Within r2SCAN on HSE06 geometries, a Pt substitutional on Si (Pt_Si) in β-silicon nitride (charge -1, spin 1/2, about C1 symmetry, nucleus: N with 2 Si at 1.71 to 1.72 Å and 1 Pt at 2.04 Å, 2.04 Å from the atom with the most spin) is found to have an e²Qq/h (¹⁴N) of -3.65 MHz and a spin density integrated over the atom's Voronoi cell of 0.032 electrons. The complex formed by a Ga vacancy and a F substitutional on N (V_Ga–F_N) in hexagonal gallium nitride (charge +1, spin 1, about Cs symmetry, nucleus: N with 3 Ga at 1.92 to 1.93 Å, with the most spin, mean of 2 alike) was studied in r2SCAN on HSE06 geometries (remark: the ground state is unsure), where its e²Qq/h (¹⁴N) equals 3.62 MHz and its spin density integrated over the atom's Voronoi cell equals 0.772 electrons. Within r2SCAN on HSE06 geometries, a vacancy of Si in Si2N2O (Cmc21) (charge +1, spin 1/2, about C1 symmetry, nucleus: N with 3 Si at 1.72 to 1.74 Å, 2.48 Å from the atom with the most spin) (remark: the state is in doubt) is found to have an e²Qq/h (¹⁴N) of -0.86 MHz and a spin density integrated over the atom's Voronoi cell of 0.221 electrons. A vacancy of Al next to a vacancy of N in wurtzite AlN (P63mc) (charge +3, spin 3/2, about Cs symmetry, nucleus: N with 3 Al at 1.88 to 1.90 Å, with the most spin, mean of 3 alike) was studied in r2SCAN on HSE06 geometries (remark: a state with opposed spins is lower; the ground state is unsure), where its e²Qq/h (¹⁴N) equals 5.66 MHz and its spin density integrated over the atom's Voronoi cell equals 0.834 electrons. A N substitutional on O (N_O) in rutile germanium dioxide (No. 136) (charge +2, spin 1/2, about C1 symmetry, nucleus: N with 1 O at 1.41 Å and 2 Ge at 1.86 to 2.04 Å, part of the defect and with the most spin) was studied in r2SCAN on HSE06 geometries (remark: this charge is never the stable one), where its e²Qq/h (¹⁴N) equals -5.04 MHz and its spin density integrated over the atom's Voronoi cell equals 0.764 electrons. The complex formed by a N vacancy and a B vacancy (V_N–V_B) in zinc-blende boron nitride (charge -1, spin 1/2, about Cs symmetry, nucleus: N with 4 B at 1.56 to 1.59 Å, 2.45 Å from the atom with the most spin, mean of 2 alike) was studied in r2SCAN on HSE06 geometries, where its e²Qq/h (¹⁴N) equals 0.14 MHz and its spin density integrated over the atom's Voronoi cell equals 0.038 electrons.